Ta2NbIn in P4/mmm, #123
functional: DFT (r2SCAN)
electric field gradient V_zz at Ta: -9.45 ×10²¹ V/m²
EFG asymmetry (Ta): 0.00
unsigned quadrupole coupling constant (QCC) of Ta: 725 MHz
highest zero-field quadrupole resonance frequency of the Ta nuclei: 155 MHz
electric field gradient V_zz at Nb: 10.1 ×10²¹ V/m²
EFG asymmetry (Nb): 0.00

SrCd2Ga2 in I4/mmm, #139
functional: DFT (r2SCAN)
electric field gradient V_zz at Ga: -0.66 ×10²¹ V/m²
EFG asymmetry (Ga): 0.00
unsigned quadrupole coupling constant (QCC) of Ga: 2.71 MHz
highest zero-field quadrupole resonance frequency of the Ga nuclei: 1.36 MHz

Sr2ZnSnS5 in Cmc2_1, #36
functional: DFT (r2SCAN)
electric field gradient V_zz at Zn: 6.95 ×10²¹ V/m²
EFG asymmetry (Zn): 0.56
unsigned quadrupole coupling constant (QCC) of Zn: 20.5 MHz
highest zero-field quadrupole resonance frequency of the Zn nuclei: 5.83 MHz
electric field gradient V_zz at Sn: -8.42 ×10²¹ V/m²
EFG asymmetry (Sn): 0.36

KMo2P3O14 in P2_1, #4
functional: DFT (r2SCAN)
electric field gradient V_zz at K: -0.85 ×10²¹ V/m²
EFG asymmetry (K): 0.42
unsigned quadrupole coupling constant (QCC) of K: 1.24 MHz
highest zero-field quadrupole resonance frequency of the K nuclei: 0.638 MHz

Ca2MnNi2 in C2/m, #12
functional: DFT (r2SCAN)
electric field gradient V_zz at Mn: 6.34 ×10²¹ V/m²
EFG asymmetry (Mn): 0.84
unsigned quadrupole coupling constant (QCC) of Mn: 50.6 MHz
highest zero-field quadrupole resonance frequency of the Mn nuclei: 13.7 MHz

TbCo9Si2 in I4_1/amd, #141
functional: DFT (r2SCAN)
electric field gradient V_zz at Si: 2.24 ×10²¹ V/m²
EFG asymmetry (Si): 0.45

Ni(O2)Cl in P-1
functional: r2SCAN+U+rVV10
electric field gradient V_zz at Ni: -2.19 ×10²¹ V/m²
EFG asymmetry (Ni): 0.58
unsigned quadrupole coupling constant (QCC) of Ni: 8.58 MHz
highest zero-field quadrupole resonance frequency of the Ni nuclei: 4.52 MHz
electric field gradient V_zz at Cl: -4.82 ×10²¹ V/m²
EFG asymmetry (Cl): 0.91

Sr2Cu2Ga3 in C2/m
functional: DFT (r2SCAN)
electric field gradient V_zz at Sr: -4.03 ×10²¹ V/m²
EFG asymmetry (Sr): 0.38
unsigned quadrupole coupling constant (QCC) of Sr: 29.7 MHz
highest zero-field quadrupole resonance frequency of the Sr nuclei: 4.90 MHz
electric field gradient V_zz at Cu: 5.08 ×10²¹ V/m²
EFG asymmetry (Cu): 0.39

Sr2MgUO6 in P21/c
functional: DFT (r2SCAN)
electric field gradient V_zz at Sr: -4.45 ×10²¹ V/m²
EFG asymmetry (Sr): 0.48
unsigned quadrupole coupling constant (QCC) of Sr: 32.8 MHz
highest zero-field quadrupole resonance frequency of the Sr nuclei: 5.37 MHz
electric field gradient V_zz at Mg: 0.118 ×10²¹ V/m²
EFG asymmetry (Mg): 0.26

Ba6Y2Ti4O17 in P6_3/mmc, #194
functional: DFT (r2SCAN)
electric field gradient V_zz at Y: -4.58 ×10²¹ V/m²
EFG asymmetry (Y): 0.00

HfSnS4 in P2/m, #10
functional: r2SCAN+rVV10
electric field gradient V_zz at Hf: 8.09 ×10²¹ V/m²
EFG asymmetry (Hf): 0.29
unsigned quadrupole coupling constant (QCC) of Hf: 659 MHz
highest zero-field quadrupole resonance frequency of the Hf nuclei: 140 MHz
electric field gradient V_zz at Sn: 5.71 ×10²¹ V/m²
EFG asymmetry (Sn): 0.11

C11H11FN2O in P21
functional: r2SCAN+rVV10
electric field gradient V_zz at O: 16.2 ×10²¹ V/m²
EFG asymmetry (O): 0.92
unsigned quadrupole coupling constant (QCC) of O: 10.0 MHz
highest zero-field quadrupole resonance frequency of the O nuclei: 2.68 MHz
electric field gradient V_zz at F: 27.3 ×10²¹ V/m²
EFG asymmetry (F): 0.17